Computed values

r²SCAN+rVV10 gives the etch step SF6(g) → 3 F (each on 1 Al) + SF3 (near the surface, with no covalent bond to it), where the SF3 is held as a cation (SF6 breaking its S-F bond) on bare α-Al2O3(0001) (1.37 nm² cell) (remark: the saddle may be that of another motion) a r(F-S) at the TS, bond broken of 2.43 Å and a lower bound on the magnitude of the transition-state imaginary frequency of 27 cm^-1.